Calculated properties

freestanding (110)-oriented Hf0.5Zr0.5O2 thin film 8 cation layers thick, cut from the ferroelectric orthorhombic Pca2_1 phase, polar axis c, Hf and Zr in alternate planes, with 1 × (3 O replaced by 2 N) on each face per 37 Å² cell
functional: r2SCAN+rVV10
remark: not checked against measurements
interlayer spacing between cation layers 7 and 8 (numbered from the surface with the higher vacuum level): 1.430 Å